DFT results

Within LAK + Landauer transport, asymmetric Σ17 GB (1 -5 5)∥(-7 -1 1) in bcc Mo, θ = 61.9°, with O on an interstitial site (site ranked 3 of 60 from the most stable by a learned potential, 0.71 solute atoms per nm²) (remark: the same calculation in r2SCAN missed its lab check on pure metals' clean boundaries; the solute changed the boundary's structure) is found to have an added area-specific resistance vs. the undoped boundary of 0.006 fΩ m², a specific resistance (resistance × area) of 1.03 fΩ m², an average electron reflection coefficient, incident from the (1 -5 5) grain of 53.2 %, an average electron reflection coefficient, incident from the (-7 -1 1) grain of 55.9 % and a Landauer conductance per unit area of 0.5292 ×10¹⁵ S/m².
B-decorated Σ11 (113)[1-10] STGB of FCC Cu (interstitial, 1.18 solute atoms per nm²) was studied in PBEsol + Landauer transport (remark: the same calculation in r2SCAN missed its lab check on pure metals' clean boundaries; may not be converged), where its added area-specific resistance vs. the undoped boundary equals 0.0823 fΩ m², its specific resistance (resistance × area) equals 0.147 fΩ m², its mean electron reflectivity equals 14.4 % and its Landauer conductance per unit area equals 0.9737 ×10¹⁵ S/m².
Within LAK + Landauer transport, interstitial carbon impurity in an asymmetric Σ75 coincidence boundary of fcc iridium, (3 -4 0)/(2 -11 10), 52.2° (site ranked 82 of 160 from the most stable by a learned potential, 0.9 solute atoms per nm²) (remark: the same calculation in r2SCAN missed its lab check on pure metals' clean boundaries) is found to have an added area-specific resistance vs. the undoped boundary of 0.021 fΩ m², a specific resistance (resistance × area) of 0.637 fΩ m², an average electron reflection coefficient, incident from the (3 -4 0) grain of 56.2 %, an average electron reflection coefficient, incident from the (2 -11 10) grain of 55.5 % and a Landauer conductance per unit area of 0.8776 ×10¹⁵ S/m².
Within r2SCAN + Landauer transport, interstitial O at the asymmetric 22° grain boundary (10 -9 -1 7)/(5 -11 6 7) in hcp Ru (site ranked 26 of 136 from the most stable by a learned potential, 0.84 solute atoms per nm²) (remark: this method missed its lab check on pure metals' clean boundaries; the solute changed the boundary's structure) is found to have an added area-specific resistance vs. the undoped boundary of -0.014 fΩ m², a specific resistance (resistance × area) of 0.648 fΩ m², an average electron reflection coefficient, incident from the (10 -9 -1 7) grain of 50.2 %, an average electron reflection coefficient, incident from the (5 -11 6 7) grain of 51.3 % and a Landauer conductance per unit area of 0.7829 ×10¹⁵ S/m².
Within PBEsol + Landauer transport, an interstitial hydrogen impurity at a Σ5 [001](210) symmetric tilt boundary in NiAl (CsCl structure) (5.45 solute atoms per nm²) (remark: the same calculation in r2SCAN missed its lab check on pure metals' clean boundaries; may not be converged) is found to have an added area-specific resistance vs. the undoped boundary of 0.117 fΩ m², a specific resistance (resistance × area) of 0.900 fΩ m², a mean electron reflectivity of 47.9 % and a Landauer conductance per unit area of 0.5323 ×10¹⁵ S/m².
O at the Σ11 (113)[1-10] symmetric tilt grain boundary in fcc Rh (interstitial, 8.35 solute atoms per nm²) was studied in LAK + Landauer transport (remark: the same calculation in r2SCAN missed its lab check on pure metals' clean boundaries), where its added area-specific resistance vs. the undoped boundary equals 0.306 fΩ m², its specific resistance (resistance × area) equals 0.492 fΩ m², its mean electron reflectivity equals 53.9 % and its Landauer conductance per unit area equals 1.097 ×10¹⁵ S/m².
F_i at the Σ3 (111)[1-10] STGB in CsCl-type RuAl (3.24 solute atoms per nm²) was studied in PBEsol + Landauer transport (remark: the same calculation in r2SCAN missed its lab check on pure metals' clean boundaries; may not be converged), where its added area-specific resistance vs. the undoped boundary equals -0.21 fΩ m², its specific resistance (resistance × area) equals 1.29 fΩ m², its mean electron reflectivity equals 64.2 % and its Landauer conductance per unit area equals 0.4967 ×10¹⁵ S/m².